Calculated properties

* digallium pentatelluride (I4/m): r²SCAN+rVV10, with faces that a learned potential relaxed and DFT didn't E_f (5 nm NP, from slabs relaxed by MLIP, not DFT) -0.191 eV/atom
* La₆Rh₅ (P3̄1m), (112̄1)-oriented surface: LDA WF 3.14 eV
* Ru₂ZnSn (P4/mmm), (102)-oriented surface: r²SCAN+rVV10 surface energy 1.87 J m-2
* Ta₂Nb₄SbS₇ (Pm): r2SCAN cell volume per atom 20.7 Å³/atom